Ca3Mg4La (P4/mmm, #123), (110) facet, 5.5 Å thick by r2SCAN => vacuum work function 3.04 eV
Sc3SiC (Pm-3m, #221), neutral C antisite on the Si site, 35-atom simulation cell, with respect to the elemental phases by PET-OMAD-S (machine-learned potential) => defect formation energy 4.05 eV
La2AgAl7 (P-4m2, #115) by PBEsol => electronic density of states near the Fermi level (within about 0.4 eV) 0.381 states/eV per atom
Cu2HgSiSSe3 (Cm), (010) surface, 12.0 Å film by HSE06 => surface energy γ 0.38 J/m2
ordered ZnSe0.375Te0.625 (P3m1, #156), P dopant on a Te site (site 5 of 5), 1 in every 15 substituted by PET-OMat-S (machine-learned potential) => substitutional energy 0.71 eV
MgVO3 (Cmcm, #63) by HSE06 (remark: doubtful) => calculated widest band gap in the vicinity of the Fermi level 4.092 eV
B2 W0.5Mo0.5 (Pm-3m, #221), Nb dopant on a W site, x_Nb = 6.25% by r2SCAN => electronic density of states near the Fermi level (within about 0.4 eV) 0.468 states/eV per atom
Mg2SSe (Pmmn), (100) surface, 3.8 Å film by PBEsol => surface energy γ 0.66 J/m2